Simulation summary

Crystal  Space group  Functional  Mean distance from Cr to its 8 nearest neighbours [Å]
Cr3W2  #12  r²SCAN  2.582